First-principles data

crystal; symmetry; case; functional; remark; result
amorphous Si3N4 surface terminated with 4.3 NH2 and 4.3 NH per nm²; -; "etch step (*N)SiF3 + H2O(g) → *NH + SiF3(OH)(g) (H2O breaking the last Si-N back bond; once the site has reacted with 2 HF; the site also has a dative bond to *NH2), attack on the 1.73 Å bond of Si, initially 1.61, 1.61 and 1.63 Å from its three F neighbours and 1.73 and 2.15 Å from its two N neighbours, 1.16 nm² slab cell"; RPBE//r2SCAN+rVV10; "not checked against measurements; one patch of a glass that a learned potential made; one site of one small amorphous model; the surface is metastable, as it has a lower form"; pre-reaction adsorption energy (negative = favorable) -0.07 eV
ScAl7N8; Cm; tantalum on the scandium site, ordered alloy; DFT-HSE06; -; "most positive thermodynamically stable charge state 2 e; lowest stable charge state q -1 e"
cobalt aluminide (CoAl); Pm-3m; chlorine hopping between interstitial positions; RPBE on rescaled r2SCAN geometries; "not checked against measurements; run without spin, though r2SCAN would give the crystal moments; the small cell strains the interstitial, raising its energy; the small cell strains the saddle, raising its energy"; "3D migration energy barrier E_m without zero-point correction 0.27 eV; ZPE-corrected 3D migration barrier (ZPE from r2SCAN) 0.26 eV"
the gas-phase oxidative addition CuCl + CH3CH2I → Cu(C2H5)ClI; -; -; PBE0-D3(BJ)//ωB97X-D3(BJ); "the same calculation in ωB97M-V missed its lab check on activation energies; a lower saddle may exist; backside and radical paths weren't searched"; enthalpy barrier at 298 K with respect to the free reactants on the triplet potential energy surface 152.9 kJ/mol
the gas-phase protolysis SiCl4 + N2H4 → SiCl3NHNH2 + HCl; -; -; PBE0-D3(BJ)//ωB97X-D3(BJ); -; 298 K reaction enthalpy 12.2 kJ/mol
gaseous Cu(acac)(PEt3); -; acac: acetylacetonato; PBE0-D3(BJ); -; "shortest centre–ligand Cu–O bond length 1.946 Å; largest Cu-O separation between central Cu and a ligand O 1.982 Å; Cu-P bond distance, center to ligand 2.126 Å; intrinsic atomic orbital charge on the central Cu 0.61 e; QTAIM charge on the central Cu 0.54 e"
gaseous NbF5(OH2); -; name: aquapentafluoroniobium; ωB97M-V//ωB97X-D3(BJ); "not checked against measurements; probably too low, as the hole spreads too widely"; vertical ionisation energy (VIE) 14.06 eV
gallium nitride (GaN); P63mc; B4 structure, stretched in the [0001] direction, other stresses relaxed to a constant 2 GPa hydrostatic tension, stress and strain as increments from the hydrostatic state; DFT-r2SCAN; -; "Ga-N bond length (most elongated bond of this type) under a tensile strain of 12.5% 2.210 Å; Ga-N bond length (most elongated bond of this type) under a tensile strain of 13.2% 2.236 Å; Ga-N bond length (most elongated bond of this type) under a tensile strain of 13.8% 2.261 Å; Ga-N bond length (most elongated bond of this type) under a tensile strain of 14.4% 2.288 Å; Ga-N bond length (most elongated bond of this type) under a tensile strain of 15% 2.321 Å"
silicon dangling bond back-bonded to three silicon atoms near the interface of SiO2 with Si(001) (model #3); -; at a depth of 0.9 Å in the Si from interface 2; HISS; "one site in one model; one charge is only metastable; the same calculation in HSE06 failed its lab check"; ε(+1/0) − E_VBM, Si -0.02 eV
the reaction Ti(NH)Cl* → Ti(HCl)N* on N/Ti-terminated TiN(100); -; -; harmonic transition-state theory on r2SCAN+rVV10//rev-vdW-DF2; "the same calculation in rev-vdW-DF2 missed its lab check on barriers; probably too high; no saddle, and the path may rise further; a reactant or product has no intact minimum"; "log10 of the forward rate coefficient in s⁻¹ at 200 °C -19.3; log10 of the forward rate coefficient in s⁻¹ at 300 °C -13.4; log10 of the forward rate coefficient in s⁻¹ at 400 °C -9.3"
monoclinic hafnium oxide; -; yttrium on the hafnium site, total magnetic moment 2 μB for q = +1 and 1 μB for q = 0; DD-r2SCAN; "the same atoms are lower as another defect; such values missed their lab check"; vertical emission energy for radiative capture of an electron by the defect in charge state +1 4.66 eV
β-ZrF4(100) + 1 ZrF4 unit; -; ligand transfer F* + SiCl4 → Cl* + SiFCl3, which hands Cl to the added Zr atom (originally bonded to 6 F), surface area of 1.54 nm² per cell; RPBE//r2SCAN+rVV10; r2SCAN+rVV10 missed its lab check on barriers; "activation energy from the adsorbed state 0.72 eV; transition state energy with respect to the separated reactants 1.04 eV; reverse activation barrier relative to the adsorbed products 0.81 eV; max_(i<j) (E_j − E_i) along the reaction path, including desorption 1.04 eV"
a-InGaZnO4 obtained at a quenching rate of 270 K ps⁻¹; -; "O atom (bonded to 2 In and 2 Zn; 3.03 Å from the defect) at interstitial H (charge -1; as a hydroxyl; nearest metals Ga at 2.5 Å, Ga at 2.6 Å, Zn at 2.6 Å, In at 2.7 Å and Ga at 2.8 Å)"; DFT-r2SCAN; "not checked against measurements; a learned potential made the glass; it may ionize in a larger cell; metals trap two of the electrons, and in HSE06 such forms are almost never as stable as charge +1; includes a lasting rearrangement of the glass; without the cell's charged background, about 0.2 eV higher per unit of positive charge; with the core hole its sign may differ"; "O 1s BE shift (initial state only) vs. mean O BE of the defect-free film 0.07 eV; initial-state chemical shift of the O 1s XPS binding energy from the same atom's defect-free value 0.28 eV"
cleavage of adsorbed cyclo[CH(SiCl)CHCHCHCH] into adsorbed cyclopentadienyl and adsorbed SiCl on the Si-terminated Mo3Si(110) surface; -; -; RPBE//rev-vdW-DF2; not checked against measurements; reaction energy relative to isolated adsorbed species, without coadsorbate interactions -0.23 eV
antiperovskite Ni3InN; -; r2SCAN-relaxed structure; LAK + Boltzmann transport with a constant mean free path; the same calculation in r2SCAN missed its lab check; 295 K ordinary Hall coeff. (low field, − for electrons, + for holes) 6.77 ×10⁻¹⁰ m³/C
gaseous AgCl(N2)⁻; -; doublet, in loosely held pieces, anion of: chloro(dinitrogen)silver; ωB97X-D3(BJ); -; "ω_1 (harmonic, 6 modes in ascending order) 24 cm-1; ω_2 (harmonic, 6 modes in ascending order) 47 cm-1; ω_3 (harmonic, 6 modes in ascending order) 63 cm-1; ω_4 (harmonic, 6 modes in ascending order) 68 cm-1; ω_5 (harmonic, 6 modes in ascending order) 223 cm-1; ω_6 (harmonic, 6 modes in ascending order) 2496 cm-1"
polar orthorhombic (Pca21) HfO2 with Te on 3.12% of the cation sites; -; stress-free, one quasi-random Hf31TeO64 cell, uniform polarization reversal with oxygen crossing the cation planes, through Pbcm; HSE06 on r2SCAN+rVV10 geometries; not checked against measurements; ferroelectric switching energy barrier 202.1 meV per formula unit
V_O + 2 H near the a-HfO2/a-InGaZnO4 interface; -; 2.4 Å deep in a-InGaZnO4, measured from interface 1; TASK; "one site in one model; a metastable level in HSE06; the glass itself may hold the carrier; includes a wider rearrangement of the stack; the same calculation in HSE06 missed its lab check"; thermodynamic transition level ε(+1/0) relative to the valence band maximum of amorphous InGaZnO4 2.40 eV
gas-phase reaction Al(dmap)I2 → Al(CH3N(CH2)CH3)I2 + CH3CHO; -; dmap: 1-dimethylamino-2-propoxide; ωB97M-V//PBE0-D3(BJ); not checked against measurements; ΔH_298K of reaction 267.8 kJ/mol
reaction of [Ge(OH)6]²⁻ with C2H2O4 in water to give [Ge(C2O4)(OH)4]²⁻ plus 2 H2O; -; ligand, in any protonation state: oxalate; PBE0-D3(BJ)/SMD//B3LYP-D4 with no outer waters; not checked against measurements, and ωB97M-V/SMD's mean absolute error on binding constants is 8.1 log units; log K_eq at 25 °C 26.6
zinc-blende CdS; F-43m; Mo on Cd's site; DD-RSH-CAM; less sure for a partly filled d or f shell; "E(1+/2+) - E_VBM 1.54 eV; E_CBM - E(1+/2+) 1.14 eV; E(0/1+) - E_VBM 2.24 eV; E_CBM - E(0/1+) 0.44 eV"
a free-standing (011) film of 8 cation layers cut from monoclinic (P21/c) Hf0.5Zr0.5O2; -; Hf and Zr in alternate planes, with 3 × (O replaced by 2 F) on each face per 38 Å² cell; r2SCAN+rVV10; not checked against measurements; "mean bond length of F bound to 2 cations (inside the film) 2.19 Å; mean Bader charge of F bound to 2 cations (inside the film) -0.81 e"
interstitial K in amorphous Y2O3; -; q = +1 e, Fermi level in mid-gap, arithmetic mean over the global-minimum sites of the cells; DFT-r2SCAN; "not checked against measurements; a learned potential made the glass; the glass settled further in some cells"; "formation energy with μ_K = E(bulk K) -0.69 eV; incorporation energy relative to an isolated K atom -1.54 eV"
one helium atom on free-standing single-layer hexagonal BN containing a single nitrogen vacancy; -; the relaxed defect's two sides differ, and one is called the upper, in its physisorption well on the upper side; HSE06-D3(BJ) on r2SCAN+rVV10 geometries; -; "net spin magnetisation 1 μ_B; calculated HOMO–LUMO gap at the Γ point in a periodic sheet of 71 atoms 1.85 eV"
gas-phase reaction SiH3OCH(CH3)2 → CH3C(CH3)O + SiH4; -; -; r2SCAN+rVV10//PBE0-D3(BJ); not checked against measurements; ΔH_298K of reaction 132.6 kJ/mol
the reaction COH* → OH* + C* on Al/Sc-terminated Al3Sc(111); -; -; harmonic transition-state theory on RPBE//rev-vdW-DF2; no saddle, as the path falls straight to the products; "log10 of the forward rate coefficient in s⁻¹ at 200 °C 6.7; log10 of the forward rate coefficient in s⁻¹ at 300 °C 7.8; log10 of the forward rate coefficient in s⁻¹ at 400 °C 8.6"
a shorted capacitor of polar (Pca21) Hf0.5Zr0.5O2 (111) between Co(0001) electrodes; -; 6 cation planes thick, ordered alloy, hcp Co strained to fit the film, abrupt single-domain model, polarization counted from cubic fluorite, at the interface that the polarization points away from; r2SCAN+rVV10; not checked against measurements; "areal density of contacts between oxygen in the film and cobalt in the electrode 13.3 per nm²; closest O(film)···Co(electrode) contact 1.98 Å; average O(film)–Co(electrode) bond length 2.08 Å; areal density of contacts between zirconium in the film and cobalt in the electrode 17.7 per nm²; closest Zr(film)···Co(electrode) contact 2.89 Å; average Zr(film)–Co(electrode) bond length 3.19 Å"
a-Al2O3 with OH coverage of 7.2 nm⁻²; -; "surface Al atom (bonded to 5 O, and to N of the adsorbate; 1.9 Å below the adsorbate-free surface's top heavy atom) beside intact adsorbed 1,2,4-triazole, areal coverage of 0.90 per square nanometer"; r2SCAN ΔSCF on r2SCAN+rVV10 geometries; "one small patch, and a learned potential made the glass; the surface is metastable, as it has a lower form"; "E_B(Al 2p3/2) − E_B(substrate Al 2p3/2) 0.50 eV; ΔBE_initial(Al 2p3/2) vs. substrate peak 0.42 eV; final-state (screening) contribution to the Al 2p3/2 binding energy shift from the substrate line 0.08 eV"
Mn + Pb system (two neutral atoms in free space); -; lowest-energy state found, separate α and β spatial orbitals; scalar-relativistic MP2; unlike r2SCAN's; "twice the total spin projection (2S_z) at 1 Å 5; twice the total spin projection (2S_z) at 1.3 Å 5; twice the total spin projection (2S_z) at 1.4 Å 5"
polar orthorhombic zirconia; -; calcium on the zirconium site; DFT-HSE06; a further charge may be stable; "most positive thermodynamically stable charge state 0.00 e; lowest stable charge state q -2 e"
CH3C(CH2)OH on Cu(111); -; -; rev-vdW-DF2; this method missed its lab check; "E_ad (negative = bound) -0.61 eV; formation energy relative to CH4(g), H2O(g) and H2(g) 2.73 eV"
amorphous In-Zn mixed oxide with a molar In-to-Zn ratio of 2:1; -; "interstitial H (charge 0; as H on metal; nearest metals Zn at 1.7 Å, In at 2.1 Å, Zn at 3.0 Å, Zn at 3.3 Å and In at 3.4 Å)"; HSE06 on r2SCAN geometries; "not checked against measurements; a learned potential made the glass; the structure isn't a minimum in HSE06; this form is never the stable one in HSE06"; "standard deviation of the complete electron paramagnetic resonance line shape from hyperfine coupling to indium, gallium and hydrogen nuclei 33.5 mT; standard deviation of the complete electron paramagnetic resonance line shape from hyperfine coupling to all indium, gallium and hydrogen nuclei but the single largest contributor 16.4 mT; normalized participation ratio of the spin density (~170-atom cell) 0.036"